[r²SCAN] NiRh14Al [P4/mmm]: states at the Fermi level per eV per atom of its element (Ni 3d) = 1.15, states at the Fermi level per eV per atom of its element (Rh 4d) = 1.12, states at the Fermi level per eV per atom of its element (Al 3p) = 0.11
[r2SCAN+rVV10] Mn2PuSe6Tl3 [C2/m, #12]: states at the Fermi level per eV per atom of its element (Tl 6s) = 0.055, states at the Fermi level per eV per atom of its element (Tl 6p) = 0.052, states at the Fermi level per eV per atom of its element (Mn 3d) = 0.29, states at the Fermi level per eV per atom of its element (Pu 6d) = 0.082, states at the Fermi level per eV per atom of its element (Pu 5f) = 0.90, states at the Fermi level per eV per atom of its element (Se 4p) = 0.33
[r²SCAN] Cu2MgO4 [R3m, #160]: states at the Fermi level per eV per atom of its element (Cu 3d) = 0.29, states at the Fermi level per eV per atom of its element (O 2p) = 0.24
[r²SCAN] La2Pd4ZnSb3 [P-4m2]: states at the Fermi level per eV per atom of its element (La 5d) = 0.73, states at the Fermi level per eV per atom of its element (La 4f) = 0.11, states at the Fermi level per eV per atom of its element (Pd 4d) = 0.21, states at the Fermi level per eV per atom of its element (Zn 3d) = 0.007, states at the Fermi level per eV per atom of its element (Sb 5s) = 0.027, states at the Fermi level per eV per atom of its element (Sb 5p) = 0.34
[r²SCAN] AlNb12Sn3 [Pmmm, #47]: states at the Fermi level per eV per atom of its element (Nb 4d) = 1.56, states at the Fermi level per eV per atom of its element (Al 3p) = 0.53, states at the Fermi level per eV per atom of its element (Sn 5s) = 0.036, states at the Fermi level per eV per atom of its element (Sn 5p) = 0.36
[r²SCAN] AsPtSe [P2_13, #198]: states at the Fermi level per eV per atom of its element (Pt 5d) = 0.61, states at the Fermi level per eV per atom of its element (As 4s) = 0.13, states at the Fermi level per eV per atom of its element (As 4p) = 0.26, states at the Fermi level per eV per atom of its element (Se 4p) = 0.45
[r²SCAN] Pr2Sc3Si4 [Pnma, #62]: states at the Fermi level per eV per atom of its element (Pr 5d) = 1.06, states at the Fermi level per eV per atom of its element (Sc 3d) = 1.22, states at the Fermi level per eV per atom of its element (Si 3p) = 0.20
[r²SCAN] Sc2Fe3Pt [P63/mmc]: states at the Fermi level per eV per atom of its element (Sc 3d) = 0.44, states at the Fermi level per eV per atom of its element (Fe 3d) = 0.63, states at the Fermi level per eV per atom of its element (Pt 5d) = 0.26